{"formula": "ordered Cs1.5K0.5CdPb", "sg": "Pm", "xc": "DFT (r2SCAN)", "electron m* (∥ b) [m_e]": 0.47, "electron effective mass at 11° from [10−1] [m_e]": 0.73, "electron effective mass at 7° from [101] [m_e]": 2.1}
{"formula": "C6H6NO6PZn", "sg": "P21/m", "xc": "r²SCAN+rVV10", "in-plane conduction-band effective mass [m_e]": 9.5, "electron DOS mass m_de [m_e]": 11, "CB effective density of states at 300 K [cm⁻³]": 8.9e+20, "energy distance from the lowest conduction band to the next [eV]": 0.00, "hole eff. mass [m_e]": 1.9, "hole eff. mass (in-plane) [m_e]": 1.3}
{"formula": "EuCrAmZrO6", "sg": "F-43m", "xc": "r²SCAN+U", "net magnetization [Bohr magnetons per atom]": 1.60}
{"formula": "ilmenite-type CdSnO3", "xc": "DFT (r2SCAN)", "stiffness matrix element C15 [GPa]": 4.6}
{"formula": "Sc2Ru6BC", "sg": "Fm-3m", "xc": "DFT (r2SCAN)", "CIELAB lightness": 71, "CIELAB red-green coordinate a*": 6, "CIE 1976 b* coordinate": -12, "CIELAB chroma": 14}
{"formula": "Ce3Nd4SmN8", "sg": "R-3m", "xc": "DFT (r2SCAN)", "volume [Å^3/atom]": 16.6}
{"formula": "C3H13CaO11P", "sg": "P21", "xc": "r²SCAN+rVV10", "electron DOS mass m_de [m_e]": 1.7, "CB effective density of states at 300 K [cm⁻³]": 5.5e+19, "energy distance from the lowest conduction band to the next [eV]": 0.11, "hole eff. mass [m_e]": 2.7, "hole DOS mass m_dh [m_e]": 4.1, "effective density of states for holes at T = 300 K [cm⁻³]": 2.1e+20}
{"formula": "BaSr2Zn2Si2", "sg": "R-3m", "xc": "r²SCAN+rVV10", "average Bader charge of Ba [e]": 1.22, "average Bader charge of Sr [e]": 1.10, "average Bader charge of Zn [e]": -0.30, "average Bader charge of Si [e]": -1.19}